TaW (P4/nmm, tetragonal) by PBEsol => C13 188.6 GPa, C33 385.8 GPa, C44 104.4 GPa, polycrystalline Poisson's ratio ν (Hill average) 0.322, longitudinal wave velocity of the polycrystalline aggregate 4.695 km/s, isotropic aggregate V_S 2.408 km/s
MgBeZn4Se6 (P3m1) by PBEsol => C13 38.04 GPa, C33 119.9 GPa, C44 21.99 GPa, polycrystalline Poisson's ratio ν (Hill average) 0.315, longitudinal wave velocity of the polycrystalline aggregate 4.519 km/s, isotropic aggregate V_S 2.349 km/s
CdNbPd2 (P4/mmm, tetragonal) by BEEF-vdW => C13 102.2 GPa, C33 178.7 GPa, C44 69.80 GPa, polycrystalline Poisson's ratio ν (Hill average) 0.320, longitudinal wave velocity of the polycrystalline aggregate 4.493 km/s, isotropic aggregate V_S 2.313 km/s
MgCrTeO6 (P312) by PBEsol => C13 64.50 GPa, C33 152.8 GPa, C44 54.23 GPa, max. atomic spin moment m_s 1.729 μB, polycrystalline Poisson's ratio ν (Hill average) 0.286, longitudinal wave velocity of the polycrystalline aggregate 6.479 km/s
Rb2ZnSiTe4 (I-42m, tetragonal) by PBEsol => C13 8.27 GPa, C33 55.69 GPa, C44 8.82 GPa, polycrystalline Poisson's ratio ν (Hill average) 0.270, longitudinal wave velocity of the polycrystalline aggregate 2.614 km/s, isotropic aggregate V_S 1.467 km/s
KHBr2 (R-3m, rhombohedral) by HSE06 => C13 8.42 GPa, C33 20.31 GPa, C44 1.16 GPa, polycrystalline Poisson's ratio ν (Hill average) 0.414, longitudinal wave velocity of the polycrystalline aggregate 2.299 km/s, isotropic aggregate V_S 0.882 km/s
AlAsSiS (P3m1) by rev-vdW-DF2 => C13 12.33 GPa, C33 29.15 GPa, C44 8.22 GPa, polycrystalline Poisson's ratio ν (Hill average) 0.248
Hf2NSe (R3m, rhombohedral) by PBEsol => C13 138.6 GPa, C33 309.6 GPa, C44 101.3 GPa, isotropically averaged Drude plasma energy 5.293 eV, ħω_p,ab 5.083 eV, intraband plasma energy for polarisation parallel to the c axis 5.691 eV
MoPt3 (P4/mmm, tetragonal) by r2SCAN => C13 206.7 GPa, C33 412.3 GPa, C44 101.8 GPa, polycrystalline Poisson's ratio ν (Hill average) 0.326, longitudinal wave velocity of the polycrystalline aggregate 4.777 km/s, isotropic aggregate V_S 2.429 km/s
Fr2CuCl5 (P4/mmm, tetragonal) by HSE06 => C13 6.59 GPa, C33 29.47 GPa, C44 6.95 GPa, max. atomic spin moment m_s 0.600 μB, polycrystalline Poisson's ratio ν (Hill average) 0.257, longitudinal wave velocity of the polycrystalline aggregate 2.162 km/s
Cd3Mg2S4Se (R3m, rhombohedral) by PBEsol => C13 40.23 GPa, C33 91.55 GPa, C44 14.89 GPa, polycrystalline Poisson's ratio ν (Hill average) 0.364, longitudinal wave velocity of the polycrystalline aggregate 4.467 km/s, isotropic aggregate V_S 2.066 km/s
ZnSnBi2 (R3m, rhombohedral) by LDA => C13 24.49 GPa, C33 66.39 GPa, C44 13.83 GPa, polycrystalline Poisson's ratio ν (Hill average) 0.327, longitudinal wave velocity of the polycrystalline aggregate 2.901 km/s, isotropic aggregate V_S 1.471 km/s